WC gives MgAuSb (F-43m) (+1% biaxial strain in the (001) plane) an electronic density of states near the Fermi level (within about 0.2 eV) of 0.186 states/eV per atom and a Fermi velocity averaged over the Fermi surface of 7.063 10⁵ m/s. HLE17 gives NbCdI4 (C2/m, monoclinic) (shear strain of +1.5% between the [001] and [010] directions) an electronic density of states near the Fermi level (within about 0.2 eV) of 0.924 states/eV per atom. DFT-LDA predicts that K2CuAuBr6 (I4/mmm, tetragonal) (lattice parameters set to K2CuAuCl6 values) has an electronic density of states near the Fermi level (within about 0.2 eV) of 0.164 states/eV per atom. HSE06 hybrid DFT predicts that Hf2PtGe (P21/m, monoclinic) (+1% (001) biaxial strain) has an electronic density of states near the Fermi level (within about 0.2 eV) of 0.451 states/eV per atom, a strain energy of 3.048 meV/atom and a mean biaxial stress (tension positive) of 2.471 GPa. vdW-DF2 gives PdNiGe (P4/nmm, tetragonal) an electronic density of states near the Fermi level (within about 0.2 eV) of 0.241 states/eV per atom. WC gives Ti2Fe2Ir2SnAl (P-4m2, tetragonal) an electronic density of states near the Fermi level (within about 0.2 eV) of 0.416 states/eV per atom, an electron spin polarization in an energy window around EF of 94.00 % and a maximum spin magnetic moment on a single atom of 0.641 μB. HSE12 predicts that V6C3P (R3) has an electronic density of states near the Fermi level (within about 0.2 eV) of 0.284 states/eV per atom. r2SCAN meta-GGA predicts that VIrRhCo (Pmmm, orthorhombic) (pressurized to 8 GPa) has an electronic density of states near the Fermi level (within about 0.2 eV) of 0.511 states/eV per atom and a Fermi velocity averaged over the Fermi surface of 4.589 10⁵ m/s.